First-principles data

Formula	Space group	System	Theory	Remark	Result
tetragonal Ti₂Co₂Cu	P4/mbm	(101) facet, 10.5 Å thick film	PET-OMat-S (machine-learned potential)	-	surface energy per unit area 1.94 J/m2
tetragonal SrCaCu₂F₈	I4̄	substitutional indium impurity at the copper site (site 2 of 2), 1/8 substitution	DFT (r2SCAN)	-	total magnetic moment per cell 6 μB; maximum local spin moment 0.778 μB
monoclinic Se₄TeO	C2	-	M06-2X	-	calculated band gap 3.61 eV
rhombohedral Ge₆C	R3m	neutral germanium vacancy (site 4 of 12), supercell size: 42 atoms, chemical potential limit: C-rich	SevenNet-l3i5 (machine-learned potential)	-	formation energy 0.62 eV
D03 Fe₃Ge	-	(110) facet, 6.0 Å thick film	hybrid DFT (HSE06)	-	calculated band gap 0.00 eV
tetragonal PtAu₂Zn	P4mm	-	r2SCAN+rVV10	-	density of states N(E) averaged over approximately EF ± 0.4 eV 0.288 states/eV per atom
monoclinic Sr₃Cr₂O₈	C2	neutral strontium vacancy (8-fold site), 26 atoms per supercell	r2SCAN+rVV10	-	total magnetic moment per cell 2 μB; maximum local spin moment 0.798 μB
tetragonal Co₄Pt₅Ni	P4/mmm	(110) facet, 7.5 Å thick film	DFT (PBEsol)	-	density of states N(E) averaged over approximately EF ± 0.2 eV 1.418 states/eV per atom; spin polarisation near the Fermi level -56.54 %; maximum local spin moment 2.029 μB
orthorhombic YSc₆N₇	Immm	substitutional carbon impurity at the nitrogen site (site 2 of 4), 7.14% C-doped	DFT (PBEsol)	-	density of states N(E) averaged over approximately EF ± 0.4 eV 0.146 states/eV per atom
trigonal LiYCu₂P₂	P3̄m1	(101̄0) facet, 3.4 Å thick film	BEEF-vdW	doubtful: it includes the strain energy of another functional's geometry	surface energy per unit area 1.41 J/m2
monoclinic Tl₂SnF₂Br₄	C2/m	-	r2SCANh	-	calculated band gap 3.25 eV
tetragonal RbCl₂	I4/mmm	(100) facet, 9.0 Å thick film	DFT (r2SCAN)	-	ionisation energy 6.26 eV
orthorhombic barium triselenide	Cmcm	(001) facet, 14.6 Å thick film	vdW-DF3-opt1	doubtful: it includes the strain energy of another functional's geometry	surface energy per unit area 0.33 J/m2
GeSiCSn	Pm	neutral C vacancy (next to 1 Si), 32-atom cell, from the pure elements	DFT (PBEsol)	-	formation energy -0.79 eV
Sn3Ge4C	P3m1	(11-20) surface, 6.1 Å film	DFT (PBEsol)	doubtful	density of states N(E) averaged over approximately EF ± 0.2 eV 0.238 states/eV per atom
triclinic KMgH₉C₂O₁₀	P1̄	neutral lithium interstitial, 46 atoms per supercell	DFT (r2SCAN)	-	total magnetic moment per cell 1 μB; maximum local spin moment 0.277 μB
monoclinic Ca₂Sb₂O₂Se₃	C2/m	-	DFT (r2SCAN)	-	directional harmonic mean hole mass ⟨1/mh*⟩⁻¹ 0.255 mₑ; median of the optical transition energies 2.812 eV
PH4Br	P4/nmm	-	HISS	-	electron effective mass m* 0.45 mₑ
tetragonal RhAuIn₄	P4/mmm	-	SevenNet-0 (machine-learned potential)	without LO-TO splitting	highest optical phonon frequency at Γ 163 cm-1
MgTi5	P-6m2	-	DFT (PBEsol)	-	calculated band gap 0.00 eV
Heusler ScCu₂Ga	-	(110) facet, 6.5 Å thick film	WC	-	density of states N(E) averaged over approximately EF ± 0.2 eV 0.552 states/eV per atom
monoclinic copper germanium sulphide	Cm	-	vdW-DF3-opt2	-	density of states N(E) averaged over approximately EF ± 0.4 eV 0.141 states/eV per atom
Zr2S3Te	C2/m	-	r2SCAN+D3(BJ)	-	cell parameter a 14.13 Å; lattice constant b 3.751 Å; unit-cell parameter c 12.95 Å
beta-calcium tetraborate	-	substitutional gallium impurity at the boron site (site 2 of 2), 1/16 substitution	TPSSh	-	calculated largest energy gap near the Fermi level 7.336 eV; calculated HOMO-LUMO gap 7.336 eV
monoclinic Rb₂SrZn₂SeS₃	Cm	-	HLE16	doubtful	directional harmonic mean hole mass ⟨1/mh*⟩⁻¹ 1.476 mₑ
Y₂OBr₂	-	neutral yttrium vacancy (13-fold site) in a sheet, 20 atoms per supercell	DFT (PBEsol)	doubtful	work function Φ 4.26 eV
tetragonal SrGeN₂	I4̄2d	neutral strontium vacancy, 32-atom supercell, referenced to the pure elements	DFT (r2SCAN)	-	formation energy 5.43 eV
monoclinic In₃GaPSb₃	Cm	(010) facet, 6.6 Å thick film	DFT (PBEsol)	-	surface energy per unit area 0.51 J/m2
orthorhombic Nb₂MoReSe₈	Pmm2	neutral antisite rhenium on the selenium sublattice (site 2 of 4), 24 atoms per supercell	rVV10	-	density of states N(E) averaged over approximately EF ± 0.4 eV 0.424 states/eV per atom
AuBi	Fddd	(001) surface, 11.6 Å film	HISS	doubtful: it includes the strain energy of another functional's geometry	surface energy per unit area 0.32 J/m2
cubic Ag₃PSe₄	P4̄3n	neutral phosphorus vacancy, 32 atoms per supercell	hybrid DFT (HSE06)	doubtful: the moment doesn't fit the electron count, so bands are partly filled on this k-mesh	calculated HOMO-LUMO gap 0.000 eV; total magnetic moment per cell 4.25 μB; maximum local spin moment 0.496 μB
Pd3PtGe2	C2/c	(001) surface, 5.7 Å film	hybrid DFT (HSE06)	-	work function Φ 4.69 eV